{"formula": "C2H24Co2N22O8", "sg": "#2", "xc": "r²SCAN+rVV10", "electron band mass [m_0]": 38.00}